Calculated properties

adsorbate-free Ir (111) facet, surface Ir atom (bonded to 9 Ir, and to Ti of the adsorbate; level with the adsorbate-free surface's top heavy atom) beside intact adsorbed TiI4, coverage = 0.98/nm2 / RPBE ΔSCF on r2SCAN+rVV10 geometries (remark: its lab check passed, but had no case like this; partly dissociated, with a bond stretched by over 18%; at best metastable, as a reacted form is lower) / Ir 4f7/2 core-level binding energy (CLBE, Fermi-level reference, aligned to one measured peak) 60.53 eV / Ir 4f7/2 chemical shift referenced to the substrate's own Ir 4f7/2 line -0.28 eV